DFT results

Calculations on lutetium incorporated on the scandium sublattice (Lu_Sc) in trigonal Sc3Ir2Ga3 (P31m) (1 out of 9) with PET-OMAD-S (machine-learned potential) yield a ΔE_sub of 0.2 eV. Calculations on cadmium incorporated on the gold sublattice (Cd_Au) in monoclinic Zr2AuAl2 (C2/m) (1 out of 6) with OFR2 (remark: doubtful: it includes the strain energy of another functional's geometry) yield a ΔE_sub of 1.3 eV. With MACE-MPA-0 (machine-learned potential), we obtain for yttrium incorporated on the zirconium sublattice (Y_Zr) (12-fold site) in tetragonal Zr5Te4 (I4/m) (1 out of 15) a ΔE_sub of 0.5 eV. With SG4, we obtain for Nb substituting for Zr in ZrIrPt2 (P4/mmm) (1 in 8) (remark: doubtful: it includes the strain energy of another functional's geometry) a ΔE_sub of 1.2 eV. Calculations on aluminum incorporated on the copper sublattice (Al_Cu) in stannite-type Cu2ZnGeSe4 (1 out of 10) with PET-OMAD-S (machine-learned potential) yield a ΔE_sub of -0.2 eV. Calculations on arsenic incorporated on the selenium sublattice (As_Se) (next to 1 Rh and 2 Sb) in a sheet of RhSbSe4 (1 out of 24) with DFT (r2SCAN) yield a ΔE_sub of 1.4 eV. Calculations on beryllium incorporated on the tin sublattice (Be_Sn) in hexagonal Ti5Sn3 (P63/mcm) (1 out of 12) with hybrid DFT (HSE06) yield a ΔE_sub of 1.1 eV. With DFT-PBEsol, we obtain for Te substituting for Se in Ti5Se4 (I4/m) (1 in 12) a ΔE_sub of 1.0 eV. With DFT (r2SCAN), we obtain for tin incorporated on the vanadium sublattice (Sn_V) in Cr3Si-type V3Ge (1 out of 24) a ΔE_sub of 1.3 eV. With SevenNet-0+D3(BJ) (machine-learned potential), we obtain for phosphorus incorporated on the tellurium sublattice (P_Te) (site 5 of 6) in trigonal MgCd2Te3 (P3m1) (1 out of 18) a ΔE_sub of 1.1 eV. Calculations on cobalt on a lattice site (Co_Cr) in bcc Cr (1 out of 32) with PET-OMat-S (machine-learned potential) yield a ΔE_sub of 0.6 eV. Calculations on bismuth incorporated on the antimony sublattice (Bi_Sb) in trigonal Hf6IrSb2 (P31m) (1 out of 6) with hybrid DFT (HSE06) yield a ΔE_sub of 1.1 eV. Calculations on chromium incorporated on the tungsten sublattice (Cr_W) in hexagonal WAl5 (P6322) (1 out of 6) with hybrid DFT (HSE06) yield a ΔE_sub of 1.7 eV. Calculations on Si substituting for O (site 1 of 2) in Ta2VO6 (P42/mnm) (1 in 24) with hybrid DFT (HSE06) (remark: not the ground state; doubtful: it includes the strain energy of another functional's geometry) yield a ΔE_sub of 9.0 eV. With DFT-PBEsol, we obtain for Au substituting for Cu in SrCuGe (P4/nmm) (1 in 8) a ΔE_sub of -0.3 eV. With hybrid DFT (HSE06), we obtain for germanium incorporated on the lead sublattice (Ge_Pb) in triclinic HPb2PF10 (P-1) (1 out of 4) (remark: doubtful: it includes the strain energy of another functional's geometry) a ΔE_sub of 1.2 eV. With MACE-MPA-0 (machine-learned potential), we obtain for gallium incorporated on the aluminum sublattice (Ga_Al) (next to 6 Al, 1 Pt and 7 Rh) in monoclinic Rh5PtAl6 (C2/m) (1 out of 18) a ΔE_sub of 0.8 eV. Calculations on Hg substituting for Ga in GaAl5Sb6 (R3) (1 in 4) with PET-OMAD-S (machine-learned potential) yield a ΔE_sub of 0.8 eV. Calculations on scandium incorporated on the copper sublattice (Sc_Cu) in orthorhombic Ba2CuO3 (Immm) (1 out of 5) with DFT (r2SCAN) (remark: doubtful: a missing or small moment may come from starting with too little spin, or none) yield a ΔE_sub of -4.7 eV. With rev-vdW-DF2, we obtain for Ge substituting for Nb in 2H-NbS2 (P63/mmc) (1 in 8) (remark: doubtful: it includes the strain energy of another functional's geometry) a ΔE_sub of 4.5 eV. Calculations on Ge substituting for Sb (site 4 of 6) in a sheet of Sb2SSeTe (1 in 18) with r2SCAN+SOC (remark: doubtful: it includes the strain energy of another functional's geometry) yield a ΔE_sub of 0.2 eV. With hybrid DFT (HSE06), we obtain for vanadium incorporated on the chromium sublattice (site 1 of 3) in triclinic TlCr5Se8 (P-1) (1 out of 10) a ΔE_sub of -0.8 eV. Calculations on lutetium incorporated on the lanthanum sublattice (Lu_La) (next to 1 Sn and 5 Te) in tetragonal La5SnTe4 (I4/m) (1 out of 15) with MACE-MPA-0 (machine-learned potential) yield a ΔE_sub of 1.0 eV. Calculations on titanium incorporated on the tantalum sublattice (Ti_Ta) (6-fold site) in hexagonal Ta3ZnC2 (P63/mmc) (1 out of 24) with DFT-PBEsol yield a ΔE_sub of -0.8 eV.